DFT results

V2Mg2CuO8 (P2_1/c, #14) by DFT (r2SCAN) → dE_g/dP -41.4 meV/GPa, theoretical dE_g/d ln V 4.48 eV, normalized volume derivative of the magnetic moment, (V/M)(dM/dV) 0.07, bulk modulus 108 GPa
TiMnTeO6 (P-31c, #163) by r²SCAN+U → dE_g/dP -49.1 meV/GPa, theoretical dE_g/d ln V 5.84 eV, theoretical dE_g^dir/d ln V 5.97 eV, normalized volume derivative of the magnetic moment, (V/M)(dM/dV) 0.07, bulk modulus 119 GPa
Nd2NiMnO6 (P21/c) by r²SCAN+U (remark: 4f levels left out; 4f moments left out) → dE_g/dP 8.8 meV/GPa, theoretical dE_g/d ln V -1.54 eV, normalized volume derivative of the magnetic moment, (V/M)(dM/dV) 0.24, bulk modulus 174 GPa
sodium bromate (P2_13, #198) by DFT (r2SCAN) → dE_g/dP -23.7 meV/GPa, theoretical dE_g/d ln V 0.77 eV, theoretical dE_g^dir/d ln V 0.75 eV, bulk modulus 32.6 GPa [measured: bulk modulus 30.9 GPa (single crystal, 298 K, from single-crystal elastic constants)]